| Compound | Space group | Method | Result | experimental value |
|---|---|---|---|---|
| CsPt2Au | P63/mmc | r2SCAN | mass per unit volume 10.27 g/cm^3; decomposition energy (negative if stable) 15 meV/atom; cohesive energy Ec 4.09 eV atom⁻¹; N(EF) 0.41 per eV per atom | - |
| PbTh₃Si₄O₁₆ | P1, No. 1 | r²SCAN+rVV10 | mass per unit volume 7.30 g/cm^3; cohesive energy Ec 6.84 eV atom⁻¹ | - |
| Pd₂Pt₂SeS₃ | P4̄m2, No. 115 | r²SCAN+rVV10 | mass per unit volume 8.42 g/cm^3; decomposition energy (negative if stable) 29 meV/atom; cohesive energy Ec 4.58 eV atom⁻¹; N(EF) 0.06 per eV per atom | - |
| CsTaNbS₄ | Pm, No. 6 | r2SCAN | mass per unit volume 5.13 g/cm^3; decomposition energy (negative if stable) -14 meV/atom; cohesive energy Ec 5.29 eV atom⁻¹; N(EF) 0.35 per eV per atom | - |
| β-Y₂Si₂O₇ | - | LDA | mass per unit volume 4.14 g/cm^3 | density = 4.05 g/cm³ (keiviite, monoclinic, thortveitite group) |
| PrNiSi | I4₁md, No. 109 | r2SCAN | mass per unit volume 6.37 g/cm^3; decomposition energy (negative if stable) -12 meV/atom; N(EF) 0.78 per eV per atom | - |
| Ac₂Rh₅B₄ | Fmmm, No. 69 | r2SCAN | mass per unit volume 10.29 g/cm^3; decomposition energy (negative if stable) 3 meV/atom; cohesive energy Ec 6.05 eV atom⁻¹; N(EF) 0.31 per eV per atom | - |
| PrFe4P12 | Im-3 | r2SCAN | mass per unit volume 5.16 g/cm^3; decomposition energy (negative if stable) 14 meV/atom; N(EF) 0.38 per eV per atom | - |
| LaRhSi | P4/nmm, No. 129 | r2SCAN | mass per unit volume 6.79 g/cm^3; cohesive energy Ec 5.68 eV atom⁻¹; N(EF) 0.176 per eV per atom | - |
| CuSbS₂ | C2/m, No. 12 | PBE | mass per unit volume 4.74 g/cm^3; cohesive energy Ec 3.31 eV atom⁻¹ | CuSbS2 (chalcostibite, Pnma): density = 5.01 g/cm³ (calculated from X-ray cell) |
| Cs₉Sb₂I₃ | P3̄m1, No. 164 | r²SCAN+rVV10 | mass per unit volume 3.11 g/cm^3; decomposition energy (negative if stable) 318 meV/atom; cohesive energy Ec 2.00 eV atom⁻¹ | - |
| Sr₂InO₃Cl | P4/nmm, No. 129 | r²SCAN+rVV10 | mass per unit volume 5.15 g/cm^3; decomposition energy (negative if stable) 23 meV/atom; cohesive energy Ec 4.99 eV atom⁻¹ | - |
| Li₂Ba₃P₂ | R3̄m, No. 166 | r2SCAN | mass per unit volume 3.60 g/cm^3; cohesive energy Ec 3.20 eV atom⁻¹ | - |
| Ba4Pd11Cd2H2 | C2/m | PBEsol | mass per unit volume 8.91 g/cm^3; N(EF) 0.24 per eV per atom | - |
| LaAcPtGe | Amm2, No. 38 | r2SCAN | mass per unit volume 9.44 g/cm^3; decomposition energy (negative if stable) 56 meV/atom; cohesive energy Ec 5.32 eV atom⁻¹; N(EF) 0.37 per eV per atom | - |
| LiSiBO₄ | Pc, No. 7 | r2SCAN | mass per unit volume 2.77 g/cm^3; cohesive energy Ec 6.17 eV atom⁻¹ | - |